Simulation summary

- Mn3Ru2CoAs3 (space group Amm2), (010) surface, 22.0 Å film: DFT (r2SCAN) mean distance to the nearest neighbour 2.458 Å, distance between the film's outermost nuclei 21.00 Å, shortest distance between two atoms 2.334 Å
- Rh7Ni2 (space group P-31m), Co substituting for Ni, 1 in 6: DFT-PBEsol substitution energy -0.01 eV
- Y3CuSiS7 (space group P63), Sb substituting for S (site 2 of 3), 1 in 14: DFT (LDA) (remark: doubtful: it includes the strain energy of another functional's geometry) substitution energy 4.05 eV
- RbK2PtO4 (100) surface (space group #119), 12.7 Å thick: WC density of states within about 0.2 eV of the Fermi level 1.563 states/eV per atom
- TeSe2 (space group #5), 2D sheet, 3L: HSE06+D3 calculated band gap 1.99 eV
- BaSr3Pd (100) surface (space group #107), 12.1 Å thick: DFT-PBEsol work function 2.52 eV
- Li4OsH6 (space group #167), Co(Os) center, 1 out of 4: PET-OMat-S (machine-learned potential) substitution energy 0.71 eV
- MgAgSe2O6 (space group #12): DFT-PBEsol density of states within about 0.4 eV of the Fermi level 0.210 states/eV per atom
- CaNbIr2Al (space group I-4m2): DFT (r2SCAN) lattice constant a 4.167 Å, lattice constant c 11.11 Å
- ordered Ga0.6Al0.4P (100) surface (space group #44), 3.9 Å thick: hybrid DFT (HSE06) surface energy 0.72 J/m2
- PdS (11-20) surface (space group #194), 10.8 Å thick: PET-OMAD-S (machine-learned potential) surface energy 0.59 J/m2
- HfSnS2Se2 (space group #156), Cl(Se) center (site 2 of 4), 1 out of 16: r2SCAN+D3(BJ) (remark: doubtful) lattice constant c 24.28 Å
- ordered Ge0.125Si0.875 (space group #166), Sb(Ge) center, +0.8% (0001) biaxial strain ({111} of the parent cubic lattice), 1 out of 4 replaced: DFT-PBEsol substitution energy 0.13 eV
- AlPSe3 (space group R3), sheet, 2 layers: r2SCAN+D3(BJ) calculated band gap 0.57 eV
- CaLaAgTe3 (001) surface (space group #11), 9.5 Å thick: DFT-PBEsol electron affinity 4.04 eV
- Ta2VW3 (space group P4/mmm): hybrid DFT (HSE06) calculated band gap 0.00 eV